Simulation summary

- α-cristobalite SiO2(101) with 4.9 single silanols per nm², band of the Si-O stretch of OH bonded to Si (mixed with the motion of the slab's own bonds; bend of OH bonded to Si; the lower in wavenumber of 2 such; 2 modes per cell) at the reacting site after the step O-Hf(C5H5)2Cl* + H2O → O-Hf(C5H5)2(OH)* + HCl (earlier: HfCp2Cl2 binds at O-H and loses Cl as HCl), 1.6 nm² cell: PBEsol (remark: another conformer than in r2SCAN+rVV10; the product may have lower forms) average bond length for the stretching mode 1.641 Å
- amorphous Si3N4 with 4.3 NH2 and 4.3 NH per nm², band of the symmetric N-H stretch of hydrogen-bonded NH2 bonded to Si (mixed with the antisymmetric N-H stretch of weakly hydrogen-bonded NH2 bonded to Si; one mode per cell) at the reacting site before the step N-H* + SiMe3(NMe2) → N-SiMe3* + HNMe2, 1.2 nm² cell: PBEsol (remark: one small patch, and a learned potential made the glass) average bond length for the stretching mode 1.021 Å
- adsorbate-free Si(111)-2×2 surface with adatoms, band of the Si-H stretch of SiH bonded to three Si (one mode per cell) at the reacting site after the step SiH2Cl2(g) → SiHCl2* + H* (at an adatom and the nearest rest atom (bare Si and bare Si)), 1.5 nm² cell: r2SCAN+rVV10 (remark: the product may have lower forms) average bond length for the stretching mode 1.493 Å, Cartesian interatomic force constant along the bond 16.0 eV/Å²